First-principles data

Task: estimate the ωB97M-V//ωB97X-D3(BJ) result for gas-phase dissociative attachment (e + WO(OH) → OH + WO⁻) (remark: not checked against measurements).
Answer: thermochemical onset at 0 K 3.78 eV

Task: estimate the CCSD(T)//ωB97X-D3(BJ) result for the gas-phase ion-pair formation e⁻ + RuH2Cl → RuHCl⁺ + H⁻ + e⁻ (remark: not checked against measurements; a species has a lower, rearranged form).
Answer: thermochemical onset at 0 K 10.26 eV

Task: estimate the CCSD(T)//ωB97X-D3(BJ) result for dissociative ionization of gaseous P(OH)₃ to P(OH)₂⁺ + OH + 2e⁻ by electron impact (remark: not checked against measurements).
Answer: thermochemical onset at 0 K 11.63 eV

Q: What does CCSD(T)//ωB97X-D3(BJ) give for the gas-phase dissociative ionization e⁻ + POCl2 → POCl + Cl⁺ + 2 e⁻ (remark: not checked against measurements)?
A: The thermochemical onset at 0 K is 14.44 eV.

Task: estimate the ωB97M-V//ωB97X-D3(BJ) result for the gas-phase dissociative electron attachment e⁻ + Zr(NMe2) → Zr⁻ + NMe2 (remark: not checked against measurements; a ground state's spin is unsure; an atom's spin-orbit lowering may be too small).
Answer: thermochemical onset at 0 K 3.13 eV

Task: estimate the CCSD(T)//ωB97X-D3(BJ) result for the gas-phase dissociative electron attachment e⁻ + CHF2CHF → CHF2CH + F⁻ (parent molecule: 1,2,2-trifluoroethyl radical) (remark: not checked against measurements).
Answer: thermochemical onset at 0 K 1.79 eV

Q: What does PBE0-D3(BJ)//ωB97X-D3(BJ) give for the gas-phase dissociative electron attachment e⁻ + PtO(OH)2 → PtO(OH)⁻ + OH (remark: not checked against measurements)?
A: The thermochemical onset at 0 K is -0.59 eV.

Q: What does CCSD(T)//ωB97X-D3(BJ) give for the gas-phase ion-pair formation e⁻ + AlMeEt → AlEt⁺ + CH3⁻ + e⁻ (remark: not checked against measurements)?
A: The thermochemical onset at 0 K is 9.38 eV.